V_C near the SiO₂/4H-SiC(11̄00) interface, 1.2 Å into the 4H-SiC from interface 2, at a site bonded to 4 Si
functional: TASK
remark: one site in one model; not converged with the cell's size; the same calculation in HSE06 missed its lab check
transition level above valence band of 4H-SiC (+2/0): 1.32 eV